| Crystal | Symmetry | Method | Result |
|---|---|---|---|
| OsSmSi3 | I4mm | r2SCAN | R at λ = 450 nm 55 %; R at λ = 550 nm 53 %; R at λ = 633 nm 54 %; R at λ = 650 nm 55 % |
| GaNb2N | P63/mmc | r2SCAN | DOS at EF 0.28 per eV per atom |
| NpSeI | Pmmn | HSE06 | calculated electronic band gap 2.3 eV |
| GaCaGe3 | P21/m | r2SCAN | shortest Ge–Ge distance 2.46 Å; shortest Ga–Ge bond length 2.48 Å; shortest Ca–Ge bond length 3.06 Å |